1. diamond-cubic Ge (space group Fd-3m), Sn on Ge's site next to interstitial F, at the measured lattice, charge +1, C1 but nearly Cs symmetry: r2SCAN meta-GGA F-Ge bond distance at the defect in the 64-site cell with one k-point 1.887 angstrom, net spin magnetic moment 0 Bohr magnetons